{"formula": "bare W(110) surface", "case": "Mo(C6H6)2 adsorbed on a full inhibitor layer of acetic acid (bound by AcOH → C2H3O2* + ½ H2; 7.4 per nm²), less one molecule per cell,, surface cell area 1.48 nm²", "xc": "rev-vdW-DF2//r²SCAN+rVV10", "remark": "not checked against measurements; a structure isn't fully relaxed", "E_ads of the molecule (negative = bound) [eV]": -0.31}
{"formula": "polar orthorhombic (Pca21) ZrO₂ with Ge on 6.25% of the cation sites", "case": "Zr₃₀Ge₂O₆₄ SQS (one configuration), (001) film, in-plane strain -1% biaxial, single domain, long axis labelled 1, polarization axis labelled 3 with its sense taken from the fluorite parent", "xc": "LDA", "remark": "not checked against measurements", "substrate-clamped piezoelectric constant d33,f in the out-of-plane direction [pm/V]": -4.34}
{"formula": "intermediate in the aqueous cleavage of the B-O bond of B(OH)2-OSi(OH)3 (a cluster model of borosilicate glass) by F⁻", "case": "3 further explicit waters, etchant at 1 mol/L, associative path; at this point: adduct", "xc": "B3LYP-D4/C-PCM", "internuclear distance of the scissile B–O bond to the leaving group [Å]": 1.452, "new B–F bond length [Å]": 1.446, "∠(new ligand–central atom–leaving group) [°]": 108}
{"formula": "the aqueous cleavage of the Si-O bond of SiF3-OPO(OH)2 (a cluster model of phosphosilicate glass) by acid hydrolysis with H3O⁺", "case": "3 further explicit waters, etchant at 1 mol/L, associative path", "xc": "PBE0-D3(BJ)/SMD//B3LYP-D4", "remark": "this method missed its lab check; probably too high, as the hydronium must stay beside the bond", "Gibbs free energy barrier at 25 °C (largest rise from the reactants or any preceding minimum, including off-path minima) [kJ/mol]": 29.9, "log10 of the Eyring rate constant per bond (s⁻¹) at 25 °C and 1 M etchant": 7.5}
{"formula": "gaseous InMe(OH2)", "case": "name: aqua(methyl)indium", "xc": "binary-encounter-Bethe (BEB) theory on Hartree-Fock orbitals with an ωB97M-V threshold", "remark": "not checked against measurements", "electron-impact ionization rate constant (Maxwellian EEDF, Te = 2 eV) [m³/s]": 1.1e-15, "electron-impact ionization rate constant (Maxwellian EEDF, Te = 3 eV) [m³/s]": 5.3e-15, "electron-impact ionization rate constant (Maxwellian EEDF, Te = 5 eV) [m³/s]": 2.3e-14, "electron-impact ionization rate constant (Maxwellian EEDF, Te = 10 eV) [m³/s]": 8.7e-14}
{"formula": "monoclinic HfO₂", "sg": "P2₁/c", "case": "interstitial Mo (Moᵢ), lowest-energy configuration for each charge state", "xc": "r²SCAN", "remark": "the spin is unsure; not checked against measurements", "relaxation volume of the defect with charge 0 [Å³]": 17.2, "slope of the defect formation energy versus biaxial strain in the (001) plane (tensile positive) for charge state 0 [meV/%]": -83, "strain derivative of the defect formation energy under uniaxial tension along [100], charge state 0 [meV/%]": -95}
{"formula": "TiN(001)/a-SiO₂/TiN(001) stack with 1.7 extra O atoms per nm²", "case": "Si atom (bonded to 3 O at 1.62 to 1.72 Å and 1 Si at 2.36 Å; 1.3 Å from the defect's centre; 3.5 Å into the amorphous SiO2 from the electrode's outer plane) at an O vacancy (3.8 Å into the amorphous SiO2 from the electrode's outer plane) in a stack", "xc": "PBEsol ΔSCF on r²SCAN geometries", "remark": "atoms' shifts narrowly missed their lab check; one small model of the interface; the oxide's binding energies are probably too high", "silicon 2p photoelectron binding energy Eb below the Fermi level, calibrated to one experimental reference line [eV]": 102.73}
{"formula": "H-transfer step from adsorbed CH₂CN to the Mo(110) surface, CH₂CN* → CHCN* + H*", "xc": "RPBE//rev-vdW-DF2", "forward activation barrier from the adsorbed reactant [eV]": 0.78}
{"formula": "reduced-density amorphous InGaZnO₄ (ρ = 5.53 g cm⁻³)", "case": "O atom (neighbours Ga at 1.83 Å (which has 4 O), Zn at 1.90 Å (4 O), Zn at 1.92 Å (5 O); 2.51 Å from the defect) at interstitial H (charge 0; as H on metal; nearest metals Zn at 1.8 Å, Zn at 1.8 Å, Zn at 2.5 Å, Zn at 2.6 Å and Ga at 2.8 Å)", "xc": "HSE06 on r²SCAN geometries", "remark": "a learned potential made the glass; the structure isn't a minimum in HSE06; this form is never the stable one in HSE06", "¹⁷O Fermi contact term [MHz]": -16.1, "principal ¹⁷O HFCC (smallest in magnitude) [MHz]": -3.8, "¹⁷O hyperfine principal value (intermediate in magnitude) [MHz]": -4.1, "largest-magnitude ¹⁷O A-tensor principal component [MHz]": -40.2}
{"formula": "SiO₂ (amorphous, F coverage 4.1 nm⁻²)", "case": "etch step (*O)2SiF2 + COF2(g) → (*O)SiF3 + *OCOF (COF2 breaking the Si-O back bond), at the silicon atom that originally has 1.56 and 1.58 Å Si-F bonds and 1.60 and 1.61 Å Si-O bonds, losing the 1.61 Å bond, 1.45 nm² per cell", "xc": "HSE06-D3(BJ)//r²SCAN+rVV10 with a ωB97M-V cluster correction", "remark": "not checked against measurements; one patch of a glass that a learned potential made; one site of one small amorphous model; the surface is metastable, as it has a lower form", "ΔE_ads prior to reaction (< 0 when bound) [eV]": -0.30, "ΔE_rxn from isolated reactants to product [eV]": -0.12}
{"formula": "reaction W(CH₃)₆(g) + 2 SiH₂I₂(g) → WSi₂(s) + 6 CH₃(g) + 4 HI(g)", "xc": "RPBE//rev-vdW-DF2", "remark": "this method missed its lab check, putting depositions too far uphill", "reaction energy from total electronic energies [eV]": 7.95, "Gibbs free energy change at 200 °C for gaseous reactants and products each at 1 bar [eV]": 2.44, "Gibbs free energy change at 300 °C for gaseous reactants and products each at 1 bar [eV]": 1.45, "Gibbs free energy change at 400 °C for gaseous reactants and products each at 1 bar [eV]": 0.47}
{"formula": "TiCl₂* → TiCl* + Cl* on N/Ti-terminated TiN(100)", "xc": "harmonic transition-state theory on rev-vdW-DF2", "remark": "this method missed its lab check on barriers; the saddle has no imaginary mode on a rigid slab", "log10 of the forward rate constant in s⁻¹ at 200 °C": -4.6, "log10 of the forward rate constant in s⁻¹ at 300 °C": -1.6, "log10 of the forward rate constant in s⁻¹ at 400 °C": 0.6, "base-10 logarithm of the per-site reverse rate constant in s⁻¹ at 300 °C and unit coverages": 10.9}